formula & space group & case & method & result \\
\hline
MnCo3PtNi3 & Pmm2 & Al substituting for Co (next to 4 Co, 2 Mn, 4 Ni and 2 Pt), 1 in 12 & PBEsol & D(E) averaged from about 0.4 eV below to about 0.4 eV above E$_F$ 1.302 states/eV per atom; spin polarisation in the vicinity of the Fermi level -24.92 %; cell spin magnetic moment 36.56 μB; maximum local spin moment 2.861 μB \\
(1 0 0)-oriented monoclinic Sn$_6$Cu$_2$Au$_3$Co surface & C2/m & 19.4 Å film & HSE06 & D(E) averaged from about 0.2 eV below to about 0.2 eV above E$_F$ 0.356 states/eV per atom \\
tetragonal Ni$_3$Pd & P4/mmm & - & PBEsol & polycrystalline longitudinal sound velocity 5.746 km/s; speed of sound (shear waves, polycrystal) 2.962 km/s; θ$_D$^el 437.3 K \\
(1 1 0)-oriented tetragonal ordered PbSe$_{0.75}$Te$_{0.25}$ surface & P4/mmm & 9.3 Å film & r²SCAN & E$_{vac}$ − E$_{CBM}$ 3.7 eV \\